When Li_Zn (next to 4 Au and 4 Rh) in Zn4AuRh3 (Pmmm) (sublattice concentration 1/16) is calculated with WC (remark: doubtful: it includes the strain energy of another functional's geometry), the energy of substitution is 0.1 eV.

We ran DFT-r2SCAN on Sr substituting for Ba in BaSi2 (P4332) (1 in 8) and found that its energy of substitution is 0.1 eV.

When S_O (4-fold site) in KAgCO3 (silver potassium carbonate) (Ibca) (sublattice concentration 1/12) is calculated with DFT-PBEsol, the energy of substitution is 2.3 eV.

When Ir_V in A15 PdV3 (Pm-3n) (sublattice concentration 1/24) is calculated with PET-OMat-S (machine-learned potential), the energy of substitution is -0.7 eV.

We ran DFT-PBEsol on Al substituting for Co in MgLa2Co2 (P4/mbm) (1 in 12) (remark: doubtful: the cells may be in different spin or electronic states, so their differences needn't come from the stated change) and found that its energy of substitution is -0.5 eV.

We ran vdW-DF-C09 on Y substituting for La (15-fold site) in La4Pd2Sn5 (C2/m) (1 in 12) (remark: doubtful: it includes the strain energy of another functional's geometry) and found that its energy of substitution is 0.2 eV.

When Hf_Sc in BiScMg2O6 (R3) (sublattice concentration 1/7) is calculated with DFT (LDA) (remark: doubtful: it includes the strain energy of another functional's geometry), the energy of substitution is -0.8 eV.

When Sb substituting for Nb in Nb2C (P-3m1) (1 in 18) is calculated with DFT-HSE06, the energy of substitution is 3.2 eV.